{"compound": "layered hexagonal (held flat) AlN with B on 25% of the cation sites, with the dopants filling whole columns along c", "system": "stress-free, Al36B12N48 cell", "method": "LDA", "remark": "not checked against measurements", "ΔE relative to wurtzite [meV per formula unit]": 320.2}
{"compound": "4H-SiC", "system": "C-site Be, cubic-like C lattice site (k), N↑ − N↓ = 2 at charge +2 and 3 at charge +1 (moments in μB), local-minimum but not lowest-energy structure at charge +2", "method": "HSE06 + one-dimensional multiphonon theory", "remark": "it has rearranged away from the named sites; one charge is never the lowest (negative U); one vibration describes it poorly; other routes probably dominate; such values missed their lab check badly, and real capture can be far faster", "direct NMP electron capture cross section, 300 K, charge state +2 [cm²]": 1.9e-21, "direct NMP electron capture cross section, 150 K, charge state +2 [cm²]": 2.5e-21, "direct NMP electron capture cross section, 450 K, charge state +2 [cm²]": 2.5e-21, "Cn (300 K, direct multiphonon capture, defect charge q = +2 before capture) [cm³/s]": 3.6e-14, "local Arrhenius activation energy of the electron-capture cross-section σn at about 300 K, trap charge +2 before capture [eV]": 0.01}
{"compound": "Cl-capped silicon (100)-(2×1) surface, one Cl on each atom of the dimers", "system": "reaction Mo(CO)6 → Mo(CO)5* + CO, supercell area of 1.18 nm²", "method": "optB88-vdW//r2SCAN+rVV10", "remark": "not checked against measurements", "reaction energy with the products still adsorbed, referenced to the separated reactants [eV]": 0.63, "reaction energy from the separated reactants to the separated products [eV]": 0.83, "desorption energy of the gaseous by-product [eV]": 0.19}
{"compound": "zinc-blende GaP", "system": "P-site As, neutral charge state, defect density 1×10²⁰ cm⁻³", "method": "HSE06 (partly with r2SCAN force constants) + T-matrix and Boltzmann transport", "remark": "the same calculation in r2SCAN missed its lab check", "mean phonon scattering rate at 0.5 THz due solely to defect-induced IFC changes [ns⁻¹]": 9.6e-05, "mean phonon scattering rate at 1 THz due solely to defect-induced IFC changes [ns⁻¹]": 0.0018, "mean phonon scattering rate at 1.5 THz due solely to defect-induced IFC changes [ns⁻¹]": 0.014, "mean phonon scattering rate at 2 THz due solely to defect-induced IFC changes [ns⁻¹]": 0.077, "mean phonon scattering rate at 3 THz due solely to defect-induced IFC changes [ns⁻¹]": 2.7}